r2SCAN+rVV10 gives CuHg3AlO5 [P-3m1] a density ρ of 9.30 g/cm³, a formation energy with respect to competing phases of 296 meV per atom, a cohesive energy (E_coh) of 3.37 eV atom⁻¹ and a density of states at the Fermi energy of 0.31 per eV per atom.
r2SCAN meta-GGA gives monoclinic Be2InSi2N5 [P2_1] a density ρ of 4.52 g/cm³, a formation energy with respect to competing phases of 80 meV per atom and a cohesive energy (E_coh) of 5.39 eV atom⁻¹.
r2SCAN+rVV10 gives Rb2K2ZrPo4 [P212121] a density ρ of 5.11 g/cm³, a formation energy with respect to competing phases of -18 meV per atom and a cohesive energy (E_coh) of 3.17 eV atom⁻¹.
r2SCAN meta-GGA gives cubic PdPtCu2 [Fm-3m] a density ρ of 13.37 g/cm³, a formation energy with respect to competing phases of 20 meV per atom, a cohesive energy (E_coh) of 4.53 eV atom⁻¹ and a density of states at the Fermi energy of 0.96 per eV per atom.
r2SCAN+U predicts that Lu4FeSbO10 [Pm] has a density ρ of 8.63 g/cm³ and a formation energy with respect to competing phases of 26 meV per atom.
r2SCAN+rVV10 gives tetragonal AgHg2InSe4 [I-42m] a density ρ of 6.89 g/cm³, a formation energy with respect to competing phases of 13 meV per atom, a cohesive energy (E_coh) of 2.63 eV atom⁻¹ and a density of states at the Fermi energy of 0.00 per eV per atom.
r2SCAN meta-GGA predicts that orthorhombic FeAlSi [Fdd2] has a density ρ of 5.10 g/cm³, a formation energy with respect to competing phases of 116 meV per atom, a cohesive energy (E_coh) of 4.47 eV atom⁻¹ and a density of states at the Fermi energy of 0.20 per eV per atom.
r2SCAN meta-GGA gives hexagonal U3Si [P6_3/mmc] a density ρ of 16.17 g/cm³, a formation energy with respect to competing phases of 124 meV per atom, a cohesive energy (E_coh) of 5.40 eV atom⁻¹ and a density of states at the Fermi energy of 1.65 per eV per atom. Experiment gives U3Si (ε, body-centred tetragonal, I4/mcm) a density of 15.58 g/cm³ (theoretical density).
r2SCAN+rVV10 gives trigonal AgGaNb2S5 [P31m] a density ρ of 4.91 g/cm³, a formation energy with respect to competing phases of 45 meV per atom, a cohesive energy (E_coh) of 4.89 eV atom⁻¹ and a density of states at the Fermi energy of 0.32 per eV per atom.
r2SCAN meta-GGA predicts that orthorhombic LaFe2SiC [Cmcm] has a density ρ of 6.40 g/cm³, a formation energy with respect to competing phases of 82 meV per atom, a cohesive energy (E_coh) of 5.40 eV atom⁻¹ and a density of states at the Fermi energy of 0.39 per eV per atom.
r2SCAN+U+rVV10 gives triclinic YCoTiI7 [P-1] a density ρ of 4.76 g/cm³ and a formation energy with respect to competing phases of 63 meV per atom.
r2SCAN+rVV10 predicts that rhombohedral Cu2Ta2Se5 [R-3m] has a density ρ of 8.42 g/cm³, a formation energy with respect to competing phases of 200 meV per atom, a cohesive energy (E_coh) of 4.79 eV atom⁻¹ and a density of states at the Fermi energy of 0.55 per eV per atom.
r2SCAN meta-GGA gives monoclinic NbRuIn2Sn3 [Cm] a density ρ of 8.31 g/cm³, a formation energy with respect to competing phases of 75 meV per atom, a cohesive energy (E_coh) of 4.00 eV atom⁻¹ and a density of states at the Fermi energy of 0.50 per eV per atom.
r2SCAN meta-GGA gives cubic Nb3Mn2C [P4_132] a density ρ of 7.45 g/cm³, a cohesive energy (E_coh) of 5.76 eV atom⁻¹ and a density of states at the Fermi energy of 0.66 per eV per atom.
r2SCAN meta-GGA gives NaLiTi3(CN2)3N2 [Cm] a density ρ of 3.06 g/cm³, a formation energy with respect to competing phases of 252 meV per atom, a cohesive energy (E_coh) of 5.57 eV atom⁻¹ and a density of states at the Fermi energy of 0.27 per eV per atom.
r2SCAN meta-GGA predicts that monoclinic CuIr2O5 [Pc] has a density ρ of 10.49 g/cm³, a formation energy with respect to competing phases of 35 meV per atom, a cohesive energy (E_coh) of 4.91 eV atom⁻¹ and a density of states at the Fermi energy of 0.38 per eV per atom.
r2SCAN meta-GGA gives tetragonal LaMnNi2 [P-4m2] a density ρ of 7.25 g/cm³, a formation energy with respect to competing phases of 13 meV per atom and a cohesive energy (E_coh) of 4.38 eV atom⁻¹.
r2SCAN+U predicts that orthorhombic Ga3TiO6 [Cmcm] has a density ρ of 4.68 g/cm³ and a formation energy with respect to competing phases of 15 meV per atom.
r2SCAN meta-GGA gives monoclinic Mg3RuO5 [P2_1/m] a density ρ of 4.77 g/cm³, a formation energy with respect to competing phases of 43 meV per atom, a cohesive energy (E_coh) of 5.18 eV atom⁻¹ and a density of states at the Fermi energy of 0.15 per eV per atom.
r2SCAN meta-GGA gives orthorhombic Mn2IrAl [Pnma] a density ρ of 9.77 g/cm³, a formation energy with respect to competing phases of -17 meV per atom, a cohesive energy (E_coh) of 4.86 eV atom⁻¹ and a density of states at the Fermi energy of 0.44 per eV per atom.
r2SCAN meta-GGA gives triclinic Li3CoFeS4 [P1] a density ρ of 2.66 g/cm³, a formation energy with respect to competing phases of 65 meV per atom and a cohesive energy (E_coh) of 3.86 eV atom⁻¹.
r2SCAN meta-GGA predicts that tetragonal LaCr3 [I4/mmm] has a density ρ of 6.04 g/cm³, a formation energy with respect to competing phases of 51 meV per atom, a cohesive energy (E_coh) of 3.55 eV atom⁻¹ and a density of states at the Fermi energy of 0.45 per eV per atom.
r2SCAN meta-GGA predicts that cubic CdIn2S4 [Fd-3m] has a density ρ of 4.81 g/cm³, a formation energy with respect to competing phases of -36 meV per atom and a cohesive energy (E_coh) of 3.33 eV atom⁻¹. When CdIn2S4 (Fd-3m) is measured, the density is 4.934 g/cm³ (spinel, X-ray density).
r2SCAN meta-GGA gives monoclinic Sr5V6O18 [C2/m] a density ρ of 5.19 g/cm³, a formation energy with respect to competing phases of 71 meV per atom, a cohesive energy (E_coh) of 5.98 eV atom⁻¹ and a density of states at the Fermi energy of 0.27 per eV per atom.